First-principles data

| Compound | Symmetry | Case | Theory | Remark | Defect formation energy [eV] |
|---|---|---|---|---|---|
| orthorhombic MoW3S2Te6 | Pmm2, No. 25 | neutral sulfur antisite on the molybdenum site (S_Mo), 48-atom supercell, elemental reference states | PET-OMAD-S (machine-learned potential) | doubtful: it includes the strain energy of another functional's geometry | 3.49 |
| SrMg2Rh | R3m | neutral Rh-on-Mg antisite (site 2 of 2), 32-atom cell, from the pure elements | HSE06 | doubtful: it includes the strain energy of another functional's geometry | 0.39 |
| hexagonal Rh3ZrGe2 | P63/mmc, No. 194 | neutral oxygen interstitial defect (O_i), 36-atom supercell, elemental reference states | SevenNet-l3i5 (machine-learned potential) | - | -0.27 |
| trigonal Cd3Mg3STe5 | P3m1, No. 156 | neutral cadmium vacancy (V_Cd) (next to 4 Te), 48-atom supercell, elemental reference states | r2SCAN | doubtful | 2.87 |